Calculated properties

Calculations on MnFe6Al5 (space group #65) with DFT (PBEsol) (remark: without LO-TO splitting) yield a highest phonon wavenumber at q = 0 (without LO–TO splitting) of 404 cm⁻¹. With DFT (PBEsol), we obtain for a neutral vacant chromium site in CrCo7 (space group #225) (32-atom simulation cell, Cr-rich chemical potentials) (remark: doubtful) a formation energy of 1.76 eV. With DFT (PBEsol), we obtain for a (110)-oriented surface of Cu4Al (space group #87) (12.2 Å thick film) a surface energy σ of 2.03 J/m2. With r2SCAN meta-GGA, we obtain for phosphorus on the carbon site (6-fold site) in CsC (space group #62) (substitution level 1/16) a total spin moment per cell of 1 μ_B and a maximum spin magnetic moment on a single atom of 0.255 μ_B. With HSE06 hybrid DFT, we obtain for a (10-10)-oriented surface of LaAu2ZnGa2 (space group #164) (11.4 Å thick film) (remark: doubtful: it includes the strain energy of another functional's geometry) a surface energy σ of 1.16 J/m2. Calculations on a (10-10) thin film of HfRhAs (roughly 11 angstroms thick, using the ordered phase's crystallographic axes, outermost hafnium atoms replaced by zirconium) with DFT (PBEsol) yield a density of states within about 0.2 eV of the Fermi energy of 0.595 states/eV per atom. With HSE06 hybrid DFT, we obtain for AgCuF3 (space group Pnma) (remark: doubtful: it includes the strain energy of another functional's geometry) an E_f of -1.49 eV/atom. Calculations on a (100)-oriented surface of TiMn2Ga5 (space group #139) (9.5 Å thick film) with HSE06 hybrid DFT yield a calculated bandgap of 0.00 eV. Calculations on Ir2Cu2S3O3 (space group #8) with r2SCAN meta-GGA (remark: doubtful: the cell and its end members may not have kept one structure) yield a mixing energy relative to IrCuO3 and IrCuS3 in the C2/m structure of 86.31 meV/atom. With DFT-LDA, we obtain for Y5SiSe5 (space group #12) a density of states within about 0.4 eV of the Fermi energy of 0.218 states/eV per atom. With DFT-LDA, we obtain for a (001)-oriented surface of NiAu2Zn2 (space group #12) (5.3 Å thick film) (remark: doubtful: it includes the strain energy of another functional's geometry) a surface energy σ of 1.54 J/m2. Calculations on a (010)-oriented surface of SrInClBr2 (space group #11) (7.1 Å thick film) with HSE12+SOC yield an E_vac − E_VBM of 6.28 eV. With MACE-MPA-0 (machine-learned potential), we obtain for Zr4V3N7 (space group #160) a stiffness matrix element C44 of 119.7 GPa and a Hill-averaged Poisson ratio of 0.302. With DFT (PBEsol), we obtain for Ta2Nb4VN7 (space group #187) a stiffness matrix element C33 of 825.9 GPa, a stiffness matrix element C44 of 236.0 GPa and a Hill-averaged Poisson ratio of 0.221. Calculations on the (10-10) surface of LaNiIn (space group P-62m) (19.2 Å film) with HSE06 hybrid DFT yield an electron work function of 2.71 eV. Calculations on carbon on the sulfur site in V5S4 (space group #87) (substitution level 1/12) with DFT (PBEsol) yield a density of states within about 0.4 eV of the Fermi energy of 0.617 states/eV per atom.